Q: What does r²SCAN give for Ca8MgZn2 in C2/m?
A: The Vzz(Mg) is 0.70 ×10²¹ V/m², the Mg quadrupolar asymmetry parameter ηQ is 0.42, the magnitude of the Mg quadrupole coupling constant is 3.35 MHz, the max. NQR freq. (Mg) is 0.972 MHz, the Vzz(Zn) is 3.27 ×10²¹ V/m² and the Zn quadrupolar asymmetry parameter ηQ is 0.11.